Simulation summary

We ran MS1 on Mo8Cr in I4/mmm (remark: doubtful: it includes the strain energy of another functional's geometry) and found that its formation energy is 0.05 eV/atom. We ran DFT-LDA on ordered Nb<sub>0.5</sub>Ta<sub>1.5</sub>C in C2/m (remark: doubtful: it includes the strain energy of another functional's geometry) and found that its formation energy is -0.60 eV/atom. When NbTe4 in P4/mcc is calculated with MACE-MPA-0 (machine-learned potential), the formation energy is -0.39 eV/atom. When ZnAg<sub>2</sub>La<sub>3</sub> in P4/mmm is calculated with HSE06 hybrid DFT (remark: doubtful: it includes the strain energy of another functional's geometry), the formation energy is -0.31 eV/atom.